Simulation summary

Compound	Space group	System	Theory	Remark	Result	experiment
Mn$_{2}$(TeO$_{3}$)$_{3}$	P2$_{1}$2$_{1}$2$_{1}$, no. 19	-	DFT-HSE06	-	calculated band gap 2.2 eV	-
Zr2N2Po	P21/m	-	DFT-r2SCAN	-	density 7.29 g/cm³; energy above competing phases 22 meV/atom; cohesive energy 6.17 eV/atom	-
Sr$_{2}$Nb$_{2}$O$_{7}$	Cmcm, no. 63	spin-restricted	DFT-r2SCAN	-	density 5.10 g/cm³; cohesive energy 6.50 eV/atom	Sr2Nb2O7 (Cmc21): density = 5.206 g/cm³ (from XRD lattice parameters)
Cs$_{2}$CuNbTe$_{4}$	Fddd, no. 70	-	a learned potential, on slabs that it relaxed and DFT didn't	-	mean surface energy of the equilibrium shape, from slabs that a learned potential relaxed and DFT didn't 0.23 J/m²; share of the equilibrium shape on its main form of face, from slabs that a learned potential relaxed and DFT didn't 41 %; flatness of the equilibrium shape, from slabs that a learned potential relaxed and DFT didn't 1.38; elongation of the equilibrium shape, from slabs that a learned potential relaxed and DFT didn't 2.05; sphericity of the equilibrium shape, from slabs that a learned potential relaxed and DFT didn't 0.82	-
TiNi$_{3}$	P6$_{3}$/mmc, no. 194	-	DFT-r2SCAN	-	shear modulus 106 GPa; Young's modulus 274 GPa	-
OsAl$_{2}$	P6$_{2}$22, no. 180	-	DFT-r2SCAN	-	density 9.76 g/cm³; cohesive energy 5.71 eV/atom	-
CsNbWO$_{5}$F$_{2}$	P2$_{1}$, no. 4	-	DFT-HSE06	-	calculated least direct gap 3.58 eV	-
HfTi$_{2}$N$_{3}$	Cmcm, no. 63	-	DFT-r2SCAN	-	density 8.49 g/cm³; energy above competing phases 32 meV/atom; cohesive energy 6.92 eV/atom; states at Fermi level 0.39 per eV per atom	-
Ag$_{3}$TaTe$_{4}$	Pm, no. 6	-	DFT-r2SCAN	-	density 7.23 g/cm³; energy above competing phases 239 meV/atom; cohesive energy 3.23 eV/atom; states at Fermi level 0.18 per eV per atom	-
CsGdF$_{4}$	Pnma, no. 62	-	DFT-r2SCAN	-	volume 17 Å³/atom	-
Na$_{2}$MgO$_{2}$	Ibam, no. 72	-	GW (G0W0@r2SCAN)	-	calculated band gap 5.4 eV	-
Sc$_{6}$Rh$_{8}$Pb$_{3}$	P$\bar{3}$m1, no. 164	(0001) face	DFT-r2SCAN	on (0001), O next to Pb, H to Rh	barrier to splitting adsorbed H2O in r2SCAN 1.22 eV; barrier to splitting gaseous H2O in r2SCAN 1.03 eV; transition-state energy for splitting H2O in r2SCAN 1.03 eV	-
LiCd$_{11}$Zn$_{11}$BO$_{24}$	P1, no. 1	-	B3LYP	-	magnetic moment 0.0 μB/atom	-
ZnNiMnO4	P4122	(110) surface, slab: large	the study of adsorption in HSE06+D4 (starting from r2SCAN's structures)	-	adsorption energy of OH by HSE06+D4 0.94 eV	-
FeSi-type OsSi	P2$_{1}$3, no. 198	-	DFT-r2SCAN	-	density 13.46 g/cm³; energy above competing phases -2 meV/atom; cohesive energy 6.77 eV/atom	density = 13.71 g/cm³ (FeSi type)
KNaLiBiO$_{4}$	P2/c, no. 13	-	DFT-HSE06	-	calculated band gap 2.9 eV	-